r2SCAN + Landauer transport gives oxygen interstitial in an asymmetric Σ27 CSL boundary of fcc iridium, misorientation angle 35.4°, boundary planes (1 4̄ 1)/(1̄1 4̄ 5) (site ranked 88 of 123 from the most stable by a learned potential, 1.06 solute atoms per nm²) (remark: this method missed its lab check on pure metals' clean boundaries) a specific resistance added to the clean boundary's of 0.042 fΩ m², a specific resistance of 0.664 fΩ m², a mean electron reflection probability (incident from the (1 -4 1) grain) of 57.9 %, a mean electron reflection probability (incident from the (-11 -4 5) grain) of 57.0 % and a Landauer conductance per area of 0.8658 ×10¹⁵ S/m².